Simulation summary

AgIn₄Mg₅ (P4/mmm) by PET-OMat-S (machine-learned potential) => softest optical mode frequency at q = 0 (negative if unstable) 25.76 1/cm
Li2PbGeS3Se (Cm) by SevenNet-0 (machine-learned potential) => softest optical mode frequency at q = 0 (negative if unstable) 35.79 1/cm
Mg₄NiSc₅ (P4/mmm) by SevenNet-0 (machine-learned potential) (remark: doubtful: it relaxed to a cell whose proportions differ from the given one's by over 8%) => softest optical mode frequency at q = 0 (negative if unstable) 45.92 1/cm
As₂CoMo (P6₃/mmc) by MACE-MPA-0 (machine-learned potential) => softest optical mode frequency at q = 0 (negative if unstable) 97.63 1/cm
La2FeGe4 (Amm2) by MACE-MPA-0 (machine-learned potential) => softest optical mode frequency at q = 0 (negative if unstable) 68.12 1/cm
Fe₄Pd₃Pt₂ (C2/m) by EAM (force field) => softest optical mode frequency at q = 0 (negative if unstable) 69.56 1/cm
AgFrS (Cmcm) by PET-MAD-S 1.6 (machine-learned potential) => softest optical mode frequency at q = 0 (negative if unstable) 40.75 1/cm
AgAu₂SrZn₂ (P3̄m1) by SevenNet-l3i5 (machine-learned potential) => softest optical mode frequency at q = 0 (negative if unstable) 38.31 1/cm
Cd₂F₅K (Immm) by DFT-PBEsol => softest optical mode frequency at q = 0 (negative if unstable) 38.91 1/cm
CuGaHfPd (F4̄3m) by PET-OMAD-S (machine-learned potential) => softest optical mode frequency at q = 0 (negative if unstable) 109.2 1/cm
Bi₅Se₈ (F4̄3m) by PET-OMat-S (machine-learned potential) => softest optical mode frequency at q = 0 (negative if unstable) 35.05 1/cm
PtSrZn (P6̄m2) by DFT-PBEsol => softest optical mode frequency at q = 0 (negative if unstable) 88.44 1/cm